## GaInZn$_{16}$Mg$_6$Te$_{24}$ (P1, No. 1), without spin polarization
HSEsol results
density: 5.19 g/cm³

## HgK$_2$Te (Fm$\bar{3}$m, No. 225)
r²SCAN+rVV10 results
density: 4.90 g/cm³
cohesive energy: 2.17 eV/atom

## V2PtC (P63/mmc)
r²SCAN results
density: 10.96 g/cm³
energy above competing phases: 21 meV/atom
cohesive energy: 6.30 eV/atom
states at Fermi level: 0.56 per eV per atom

## SnAl$_{12}$Ba$_5$O$_{24}$ (P3, No. 143)
r²SCAN results
density: 4.01 g/cm³
energy above competing phases: 30 meV/atom
cohesive energy: 6.18 eV/atom

## NbInO$_3$ (R$\bar{3}$, No. 148)
r²SCAN+rVV10 results
density: 5.05 g/cm³
energy above competing phases: 87 meV/atom
cohesive energy: 5.90 eV/atom

## Sr$_3$GeTe (Pnma, No. 62)
r²SCAN+rVV10 results
density: 3.96 g/cm³
energy above competing phases: 143 meV/atom
cohesive energy: 3.55 eV/atom

## Lu$_4$Sc$_2$Hf$_4$C$_8$Bi (P2/m, No. 10)
r²SCAN results
density: 9.79 g/cm³
energy above competing phases: 42 meV/atom
cohesive energy: 6.78 eV/atom
states at Fermi level: 0.18 per eV per atom

## TiBeCs$_2$S$_4$ (Fddd, No. 70)
r²SCAN results
density: 3.10 g/cm³
cohesive energy: 4.24 eV/atom